Formula  System  Theory  Remark  Voronoi atomic spin population ρ [electrons]
Si  Ge_{Si}-Zn_{Si} associate, charge 0, spin 1, about Cs symmetry, nucleus: Si with 3 Si at 2.35 to 2.36 Å and 1 Ge at 2.40 Å, 2.4 Å from the atom with the most spin, mean of 2 alike  r²SCAN on HSE06 geometries  the ground state is unsure  0.041